Fm-3m Rh(100) on Pbca PdS2(001) was studied in r²SCAN+rVV10, where its shortest nearest-neighbour distance across the interface equals 2.18 angstrom and its dipole-induced potential shift at the interface equals 0.382 eV.

Within HSE06 + SOC, the In0.75Al0.0625Ga0.1875As–In0.9375Ga0.0625As0.3125P0.6875 heterointerface (substrate: InP(001)) is found to have a barrier height for electrons going from In0.75Al0.0625Ga0.1875As to In0.9375Ga0.0625As0.3125P0.6875 of 0.193 eV, a barrier height for holes going from In0.75Al0.0625Ga0.1875As to In0.9375Ga0.0625As0.3125P0.6875 of 0.287 eV, a computed band gap of In0.75Al0.0625Ga0.1875As of 0.558 eV and a computed band gap of In0.9375Ga0.0625As0.3125P0.6875 of 1.04 eV.